Computed values

Co16Al15B (P2/c) | r²SCAN | maximum local magnetic moment 0.73 Bohr magnetons | saturation magnetic polarisation J_s 0.00 T | spin polarization ratio at the Fermi energy (absolute value) 0.00 %
FeIr₂Ga₂Al (P4/nmm, No. 129) | r²SCAN (remark: the magnetic order is undecided) | maximum local magnetic moment 2.65 Bohr magnetons | saturation magnetic polarisation J_s 0.38 T | spin polarization ratio at the Fermi energy (absolute value) 12 % | E(lowest non-FM order) − E(FM) 3 meV per magnetic atom
KMnP3O9 (P-6c2) | r2SCAN+U | maximum local magnetic moment 4.31 Bohr magnetons | saturation magnetic polarisation J_s 0.00 T | E(lowest non-FM order) − E(FM) -2 meV per magnetic atom
CuNi₄O₅ (Pnnm, No. 58) | r2SCAN+U | maximum local magnetic moment 1.65 Bohr magnetons | saturation magnetic polarisation J_s 0.00 T | E(lowest non-FM order) − E(FM) -100 meV per magnetic atom
CsGdF4 (Pmma) | r²SCAN (remark: the magnetic order is undecided) | maximum local magnetic moment 6.84 Bohr magnetons | saturation magnetic polarisation J_s 0.69 T | E(lowest non-FM order) − E(FM) 0.0 meV per magnetic atom
BaLa₃Al₄O₁₂ (Im3̄m, No. 229) | r²SCAN (remark: the magnetic order is undecided) | maximum local magnetic moment 0.08 Bohr magnetons | saturation magnetic polarisation J_s 0.05 T | spin polarization ratio at the Fermi energy (absolute value) 75 %
Ti₃WCo₂O (Fd3̄m, No. 227) | r²SCAN | maximum local magnetic moment 1.07 Bohr magnetons | saturation magnetic polarisation J_s 0.41 T | spin polarization ratio at the Fermi energy (absolute value) 59 % | E(lowest non-FM order) − E(FM) 39.3 meV per magnetic atom
Ba2GaV2O9 (P21/m) | r2SCAN+U | maximum local magnetic moment 0.75 Bohr magnetons | saturation magnetic polarisation J_s 0.00 T | E(lowest non-FM order) − E(FM) -3 meV per magnetic atom